First-principles data

| compound | symmetry | case | method | remark | result |
|---|---|---|---|---|---|
| interstitial Ir in amorphous Y2Si2O7 | - | charge +2, mean over cells' lowest sites | r²SCAN | a learned potential made the glass | Bader effective charge of Ir, positive for electron loss 0.93 e; M_tot 1 μ_B |
| Ti3SiC2 | P63/mmc | Ir migration by the interstitial mechanism | r²SCAN | - | QTAIM charge of Ir in the ground-state configuration -2.20 e; m_Ir, lowest-energy state 0 μ_B; ground-state relaxation volume 13.4 Å3; minimum Ir-Si distance in the ground state 2.30 Å; minimum Ir-Ti distance in the ground state 2.54 Å |
| clean (111) surface of iridium | - | surface Ir atom (bonded to 9 Ir, and to Nb of the adsorbate; level with the adsorbate-free surface's top heavy atom) beside intact adsorbed NbCl5, coverage 0.98 per nm² | r2SCAN on r2SCAN+rVV10 geometries | - | ground-state Bader charge of Ir -0.28 e; final-state partial charge on Ir from Bader analysis, including the charge of the core hole -0.41 e |
| HfN (hafnium(III) nitride) | Fm-3m | one extra Ir atom, having taken the site of one N, which it pushed off | r²SCAN | - | QTAIM atomic charge q(Ir) -1.64 e; magnetic moment on the Ir atom 0 μ_B; defect relaxation volume 28.5 Å3; closest Ir-N contact 1.97 Å; closest Ir-Hf contact 2.40 Å |